{"formula": "ZrRuIn", "case": "(010) film, about 12 Å thick ({001} on the underlying tetragonal axes), with Cd for the outermost In", "xc": "PBEsol", "average nearest-neighbour interatomic distance [angstrom]": 2.707, "vertical distance between the top and bottom atoms [angstrom]": 9.447, "first-neighbor distance from a substitutional site to the film's host atoms [angstrom]": 2.802}
{"formula": "orthorhombic Ca2HfO4(100)", "sg": "Pbam", "case": "5.7 Å thick layer", "xc": "HSE06", "average nearest-neighbour interatomic distance [angstrom]": 2.103, "vertical distance between the film's topmost and bottommost nuclei [angstrom]": 4.762, "minimum nearest-neighbour distance [angstrom]": 1.967}
{"formula": "Ag4Cu3", "sg": "I4mm", "case": "(100) surface, 4.2 Å film", "xc": "r2SCAN", "average nearest-neighbour interatomic distance [angstrom]": 2.576, "vertical distance between the film's topmost and bottommost nuclei [angstrom]": 3.575, "minimum nearest-neighbour distance [angstrom]": 2.329}
{"formula": "orthorhombic V3SiC(110)", "sg": "Cmcm", "case": "11.5 Å thick layer", "xc": "r2SCAN", "average nearest-neighbour interatomic distance [angstrom]": 2.064, "vertical distance between the film's topmost and bottommost nuclei [angstrom]": 10.72, "minimum nearest-neighbour distance [angstrom]": 1.907}
{"formula": "tetragonal Zr4AgZn(101)", "sg": "P4/mmm", "case": "9.4 Å thick layer", "xc": "r2SCAN", "average nearest-neighbour interatomic distance [angstrom]": 2.943, "vertical distance between the film's topmost and bottommost nuclei [angstrom]": 8.053, "minimum nearest-neighbour distance [angstrom]": 2.850}
{"formula": "YbAl2Ge2", "case": "(0001)-oriented slab, about 14 Å thick, with cadmium in place of the outermost aluminum", "xc": "PBEsol", "average nearest-neighbour interatomic distance [angstrom]": 2.615, "vertical distance between the top and bottom atoms [angstrom]": 11.84, "first-neighbor distance from a substitutional site to the film's host atoms [angstrom]": 2.551}
{"formula": "MgCd3Te4", "sg": "Cm", "case": "(010) surface, 11.5 Å film", "xc": "HSE06", "average nearest-neighbour interatomic distance [angstrom]": 2.782, "vertical distance between the film's topmost and bottommost nuclei [angstrom]": 9.642, "minimum nearest-neighbour distance [angstrom]": 2.723}
{"formula": "CsCl-type VRu(110)", "case": "12.6 Å thick layer", "xc": "r2SCAN", "average nearest-neighbour interatomic distance [angstrom]": 2.523, "vertical distance between the film's topmost and bottommost nuclei [angstrom]": 10.73, "minimum nearest-neighbour distance [angstrom]": 2.414}
{"formula": "monoclinic Pd2TeSe2S(100)", "sg": "P2_1", "case": "18.3 Å thick layer", "xc": "PBEsol", "average nearest-neighbour interatomic distance [angstrom]": 2.386, "vertical distance between the film's topmost and bottommost nuclei [angstrom]": 17.04, "minimum nearest-neighbour distance [angstrom]": 2.236}
{"formula": "tetragonal KNaGdTaO5(100)", "sg": "P4/nmm", "case": "5.6 Å thick layer", "xc": "PBEsol", "average nearest-neighbour interatomic distance [angstrom]": 2.079, "vertical distance between the film's topmost and bottommost nuclei [angstrom]": 4.555, "minimum nearest-neighbour distance [angstrom]": 1.838}
{"formula": "ZrTi2SnSe8", "sg": "C2/m", "case": "sheet, 2 layers", "xc": "r2SCAN+D3(BJ)", "remark": "doubtful: the cells may differ in a second way, such as a distortion that only some of them made, so their differences needn't come from the stated change", "average nearest-neighbour interatomic distance [angstrom]": 2.585, "average spacing between neighboring layers [angstrom]": 6.140}
{"formula": "tetragonal TaPd5Zn4(110)", "sg": "P4/mmm", "case": "4.0 Å thick layer", "xc": "r2SCAN", "average nearest-neighbour interatomic distance [angstrom]": 2.635, "vertical distance between the film's topmost and bottommost nuclei [angstrom]": 2.109, "minimum nearest-neighbour distance [angstrom]": 2.617}
{"formula": "orthorhombic Sc3CAs(100)", "sg": "Cmcm", "case": "7.1 Å thick layer", "xc": "r2SCAN", "average nearest-neighbour interatomic distance [angstrom]": 2.279, "vertical distance between the film's topmost and bottommost nuclei [angstrom]": 5.372, "minimum nearest-neighbour distance [angstrom]": 2.117}
{"formula": "Sc6ZnBi2", "sg": "P-62m", "case": "(10-10) surface, 6.7 Å film", "xc": "r2SCAN", "average nearest-neighbour interatomic distance [angstrom]": 2.881, "vertical distance between the film's topmost and bottommost nuclei [angstrom]": 4.644, "minimum nearest-neighbour distance [angstrom]": 2.728}
{"formula": "monoclinic MgAuBiTe3(010)", "sg": "P2_1/m", "case": "8.8 Å thick layer", "xc": "PBEsol", "average nearest-neighbour interatomic distance [angstrom]": 2.768, "vertical distance between the film's topmost and bottommost nuclei [angstrom]": 7.647, "minimum nearest-neighbour distance [angstrom]": 2.604}
{"formula": "monoclinic Ti4CO5(100)", "sg": "C2/m", "case": "18.3 Å thick layer", "xc": "r2SCAN", "average nearest-neighbour interatomic distance [angstrom]": 1.973, "vertical distance between the film's topmost and bottommost nuclei [angstrom]": 16.21, "minimum nearest-neighbour distance [angstrom]": 1.904}